Task: estimate the PBE0-D3(BJ) result for the gas-phase reaction Zr(MeCp)2Me(OMe) + NH3 → Zr(MeCp)Me(NH2)(OMe) + MeCpH.
Answer: modulus of the imaginary harmonic frequency of the transition structure 668 1/cm, transition-state N-H bond length (bond being broken) 1.527 Å, transition-state Zr-C bond length (bond being broken) 3.943 Å, r‡(C···H), forming 1.253 Å and r‡(Zr···N), forming 2.180 Å

Task: estimate the PBE0-D3(BJ) result for the gas-phase reaction BiCl3 + HF → BiFCl2 + HCl.
Answer: modulus of the imaginary harmonic frequency of the transition structure 262 1/cm, transition-state F-H bond length (bond being broken) 1.120 Å, transition-state Bi-Cl bond length (bond being broken) 2.862 Å, r‡(Cl···H), forming 1.578 Å and r‡(Bi···F), forming 2.215 Å

Task: estimate the PBE0-D3(BJ) result for the gas-phase reaction CaEt2 → CaHEt + C2H4.
Answer: modulus of the imaginary harmonic frequency of the transition structure 447 1/cm, transition-state C-H bond length (bond being broken) 1.973 Å, transition-state Ca-C bond length (bond being broken) 2.593 Å and r‡(Ca···H), forming 2.065 Å

Task: estimate the PBE0-D3(BJ) result for the gas-phase reaction GeMe3(NHEt) → GeMe3(NH2) + C2H4.
Answer: modulus of the imaginary harmonic frequency of the transition structure 1062 1/cm, transition-state C-H bond length (bond being broken) 1.721 Å, transition-state N-C bond length (bond being broken) 1.553 Å and r‡(N···H), forming 1.145 Å

Task: estimate the PBE0-D3(BJ) result for the gas-phase reaction GeBr4 + HF → GeFBr3 + HBr.
Answer: modulus of the imaginary harmonic frequency of the transition structure 322 1/cm, transition-state F-H bond length (bond being broken) 1.100 Å, transition-state Ge-Br bond length (bond being broken) 2.758 Å, r‡(Br···H), forming 1.729 Å and r‡(Ge···F), forming 1.964 Å

Task: estimate the PBE0-D3(BJ) result for the gas-phase reaction Nb(NtBu)(OtBu)3 → Nb(NtBu)(OH)(OtBu)2 + Me2C=CH2.
Answer: modulus of the imaginary harmonic frequency of the transition structure 1110 1/cm, transition-state C-H bond length (bond being broken) 1.206 Å, transition-state O-C bond length (bond being broken) 2.303 Å and r‡(O···H), forming 1.522 Å

Q: What does PBE0-D3(BJ) give for the gas-phase reaction Zr(OMe)4 + H2S → Zr(OMe)3(SH) + MeOH?
A: The modulus of the imaginary harmonic frequency of the transition structure is 779 1/cm, the transition-state S-H bond length (bond being broken) is 1.562 Å, the transition-state Zr-O bond length (bond being broken) is 2.095 Å, the r‡(O···H), forming is 1.287 Å and the r‡(Zr···S), forming is 2.913 Å.

Q: What does PBE0-D3(BJ) give for the gas-phase reaction GeH3(NHtBu) → GeH2 + tBuNH2?
A: The modulus of the imaginary harmonic frequency of the transition structure is 1503 1/cm, the transition-state Ge-H bond length (bond being broken) is 1.628 Å, the transition-state Ge-N bond length (bond being broken) is 1.993 Å and the r‡(N···H), forming is 1.470 Å.

Q: What does PBE0-D3(BJ) give for the gas-phase reaction Si(nPr)(OMe)3 + H2O → Si(nPr)(OH)(OMe)2 + MeOH?
A: The modulus of the imaginary harmonic frequency of the transition structure is 758 1/cm, the transition-state O-H bond length (bond being broken) is 1.296 Å, the transition-state Si-O bond length (bond being broken) is 1.867 Å, the r‡(O···H), forming is 1.117 Å and the r‡(Si···O), forming is 1.880 Å.

Q: What does PBE0-D3(BJ) give for the gas-phase reaction Lu(OiPr)3 → Lu(OH)(OiPr)2 + propene?
A: The modulus of the imaginary harmonic frequency of the transition structure is 1768 1/cm, the transition-state C-H bond length (bond being broken) is 1.500 Å, the transition-state O-C bond length (bond being broken) is 1.750 Å and the r‡(O···H), forming is 1.167 Å.

Q: What does PBE0-D3(BJ) give for the gas-phase reaction Sn(iPr)(NMe2)3 + HF → SnF(NMe2)3 + C3H8?
A: The modulus of the imaginary harmonic frequency of the transition structure is 1043 1/cm, the transition-state F-H bond length (bond being broken) is 1.170 Å, the transition-state Sn-C bond length (bond being broken) is 2.452 Å, the r‡(C···H), forming is 1.390 Å and the r‡(Sn···F), forming is 2.386 Å.

Task: estimate the PBE0-D3(BJ) result for the gas-phase reaction La(NEt2)3 → LaH(NEt2)2 + EtN=CHMe.
Answer: modulus of the imaginary harmonic frequency of the transition structure 149 1/cm, transition-state C-H bond length (bond being broken) 2.507 Å, transition-state La-N bond length (bond being broken) 2.590 Å and r‡(La···H), forming 2.207 Å

Task: estimate the PBE0-D3(BJ) result for the gas-phase reaction SiH(NMe2)3 + HF → SiHF(NMe2)2 + HNMe2.
Answer: modulus of the imaginary harmonic frequency of the transition structure 267 1/cm, transition-state F-H bond length (bond being broken) 1.298 Å, transition-state Si-N bond length (bond being broken) 1.862 Å, r‡(N···H), forming 1.132 Å and r‡(Si···F), forming 2.467 Å

Task: estimate the PBE0-D3(BJ) result for the gas-phase reaction Ge(NEtMe)2 → GeH(NEtMe) + MeN=CHMe.
Answer: modulus of the imaginary harmonic frequency of the transition structure 652 1/cm, transition-state C-H bond length (bond being broken) 1.771 Å, transition-state Ge-N bond length (bond being broken) 2.068 Å and r‡(Ge···H), forming 1.698 Å

Task: estimate the PBE0-D3(BJ) result for the gas-phase reaction GeMe3(OMe) → GeHMe3 + HCHO.
Answer: modulus of the imaginary harmonic frequency of the transition structure 521 1/cm, transition-state C-H bond length (bond being broken) 1.295 Å, transition-state Ge-O bond length (bond being broken) 2.311 Å and r‡(Ge···H), forming 1.756 Å

Task: estimate the PBE0-D3(BJ) result for the gas-phase reaction ZrCl3(StBu) → ZrCl3(SH) + Me2C=CH2.
Answer: modulus of the imaginary harmonic frequency of the transition structure 482 1/cm, transition-state C-H bond length (bond being broken) 1.157 Å, transition-state S-C bond length (bond being broken) 3.107 Å and r‡(S···H), forming 2.181 Å